Computed values

With DFT-r2SCAN, we obtain for the FeCu2Al4(101) surface (I4/mmm) (7.6 Å film) a density of states within about 0.2 eV of the Fermi energy of 0.581 states/eV per atom.

Calculations on the WCoGe(10-10) surface (P-62m) (5.2 Å film) with DFT-r2SCAN yield a density of states within about 0.2 eV of the Fermi energy of 0.518 states/eV per atom, a spin polarization near the Fermi level of 45.94 % and a maximum spin magnetic moment on a single atom of 1.726 μB.

With DFT-PBEsol, we obtain for the (10-10) surface of Fe2Co2PtNi (P-3m1) (7.0 Å film) (remark: doubtful: the cells may differ in a second way, such as a distortion that only some of them made, so their differences needn't come from the stated change) a density of states within about 0.2 eV of the Fermi energy of 0.922 states/eV per atom, a spin polarization near the Fermi level of -58.68 % and a maximum spin magnetic moment on a single atom of 2.825 μB.

With DFT-HSE06, we obtain for Nb3W2Mo3 (P-1) a density of states within about 0.2 eV of the Fermi energy of 0.396 states/eV per atom.

With r2SCAN+SOC, we obtain for W5As4 (I4/m) a density of states within about 0.2 eV of the Fermi energy of 0.388 states/eV per atom.

Calculations on a film with its surfaces parallel to the (11-20) planes of Y2PtTe (about 10 Å thick (on the ordered crystal's own axes), with Ir for the outermost Pt) with DFT (LDA) yield a density of states within about 0.2 eV of the Fermi energy of 0.619 states/eV per atom.

With DFT-r2SCAN, we obtain for a film with its surfaces parallel to the (11-20) planes of Fe3CoNi (about 7 Å thick, with Mn for the outermost Fe) a density of states within about 0.2 eV of the Fermi energy of 0.639 states/eV per atom, a spin polarization near the Fermi level of -58.79 % and a maximum spin magnetic moment on a single atom of 4.066 μB.

Calculations on the InGaAs2(010) surface (Amm2) (8.2 Å film) with DFT-r2SCAN yield a density of states within about 0.2 eV of the Fermi energy of 0.335 states/eV per atom.

With BEEF-vdW, we obtain for the Nb2Pd(100) surface (I4/mcm) (12.6 Å film) a density of states within about 0.2 eV of the Fermi energy of 1.117 states/eV per atom.

With DFT-HSE06, we obtain for the CoCu2Al4(001) surface (C2/m) (8.0 Å film) a density of states within about 0.2 eV of the Fermi energy of 0.316 states/eV per atom.

Calculations on the FeCo4(100) surface (I4/m) (9.4 Å film) with WC yield a density of states within about 0.2 eV of the Fermi energy of 1.270 states/eV per atom, a spin polarization near the Fermi level of -73.31 % and a maximum spin magnetic moment on a single atom of 2.866 μB.

With HSE03, we obtain for the CoPtZn2(110) surface (Fm-3m) (8.3 Å film) a density of states within about 0.2 eV of the Fermi energy of 0.294 states/eV per atom and a maximum spin magnetic moment on a single atom of 1.950 μB.

Calculations on the (001) surface of Ti2Fe3Pt4 (C2/m) (7.7 Å film) with DFT-r2SCAN (remark: doubtful) yield a density of states within about 0.2 eV of the Fermi energy of 0.765 states/eV per atom, a spin polarization near the Fermi level of -36.91 % and a maximum spin magnetic moment on a single atom of 3.344 μB.

Calculations on the Ti3FeRh2(110) surface (P4/mmm) (4.1 Å film) with HISS (remark: doubtful) yield a density of states within about 0.2 eV of the Fermi energy of 0.566 states/eV per atom.

With DFT-PBEsol, we obtain for the Co4Pt5Ni(110) surface (P4/mmm) (7.5 Å film) a density of states within about 0.2 eV of the Fermi energy of 1.418 states/eV per atom, a spin polarization near the Fermi level of -56.54 % and a maximum spin magnetic moment on a single atom of 2.029 μB.

Calculations on the Rh3Ni(100) surface (I4/mmm) (3.7 Å film) with optPBE-vdW yield a density of states within about 0.2 eV of the Fermi energy of 2.105 states/eV per atom, a spin polarization near the Fermi level of -16.99 % and a maximum spin magnetic moment on a single atom of 0.372 μB.

Calculations on the (10-10) surface of Ba2Cu6P3 (P-62m) (13.3 Å film) with DFT-PBEsol yield a density of states within about 0.2 eV of the Fermi energy of 0.262 states/eV per atom.

Calculations on the (110) surface of Fe8Ga (I4/mmm) (17.9 Å film) with DFT-r2SCAN yield a density of states within about 0.2 eV of the Fermi energy of 0.616 states/eV per atom, a spin polarization near the Fermi level of -50.62 % and a maximum spin magnetic moment on a single atom of 2.995 μB.

With HSEsol, we obtain for Co5CuGa4 (P4/mmm) a density of states within about 0.2 eV of the Fermi energy of 0.308 states/eV per atom, a spin polarization near the Fermi level of -12.90 % and a maximum spin magnetic moment on a single atom of 1.829 μB.

Calculations on the Heusler MnPd2Sn(110) surface (6.7 Å film) with DFT-HSE06 yield a density of states within about 0.2 eV of the Fermi energy of 0.282 states/eV per atom and a maximum spin magnetic moment on a single atom of 4.615 μB.

Calculations on a (001) film of Pt4NiCu4 (about 7 Å thick (on the ordered crystal's own axes)) with DFT-PBEsol yield a density of states within about 0.2 eV of the Fermi energy of 1.070 states/eV per atom.

With DFT-PBEsol, we obtain for the Y6Bi5Te(010) surface (C2/m) (13.2 Å film) a density of states within about 0.2 eV of the Fermi energy of 0.397 states/eV per atom.

Calculations on the CrCoP(010) surface (Pnma) (3.5 Å film) with DFT-HSE06 yield a density of states within about 0.2 eV of the Fermi energy of 0.205 states/eV per atom, a spin polarization near the Fermi level of 91.91 % and a maximum spin magnetic moment on a single atom of 3.348 μB.

Calculations on the Pd3AuCu(001) surface (C2/c) (8.9 Å film) with MS-PBEl yield a density of states within about 0.2 eV of the Fermi energy of 1.156 states/eV per atom.